According to LDA, Fe3Co4 [R-3m] (+2.4% uniaxial deformation along [11-20], cell otherwise fixed) has a DOS within ~0.2 eV of E_F of 1.645 states/eV per atom, an E_strain of 10.49 meV atom⁻¹ and a uniaxial stress σ (positive in tension) of 13.95 GPa. According to PBEsol, MgSnSTe [P4/mmm] (at 1 GPa) has a DOS within ~0.2 eV of E_F of 0.098 states/eV per atom. According to MS2, CeLaFe2Ge2 [P4mm] (remark: doubtful: it includes the strain energy of another functional's geometry) has a ΔH_f of -0.51 eV atom⁻¹. At the r2SCAN level, MgCd2ZnSe4 [Pm] shows an atomic volume of 26.6 Å³/atom. According to r²SCAN+rVV10, ordered MgS0.5Se0.5 [P-4m2] ((001) plane strained biaxially by -1%) has an atomic volume of 24.0 Å³/atom. According to optB88-vdW, AlGa3B4N4P4 [P-6m2] ((0001) plane strained biaxially by +3%) (remark: doubtful: the gap is so narrow that the bands may be inverted) has a reciprocal of the direction-averaged inverse hole effective mass of 1.169 m0. According to revPBE, Au2Ni3Sn2 [C2/m] has a calculated band gap of 0.00 eV. According to MACE-MPA-0 (machine-learned potential), Mg2AsBr [R-3m] has a VRH shear modulus G of 12.90 GPa, an isotropic Young's modulus in the Voigt–Reuss–Hill (VRH) scheme of 35.13 GPa, an elastic tensor component C11 of 84.44 GPa, an elastic tensor component C12 of 32.19 GPa, an elastic tensor component C13 of 19.24 GPa and an elastic tensor component C33 of 73.01 GPa.